Simulation summary

At the r2SCAN meta-GGA level, Ba$_{3}$InB$_{3}$O$_{9}$ in R$\bar{3}$, #148 shows an average electron effective mass of 0.67 m0. At the r2SCAN+U level, Mn$_{2}$VO$_{5}$H in Pnma, #62 shows an average electron effective mass of 11.00 m0.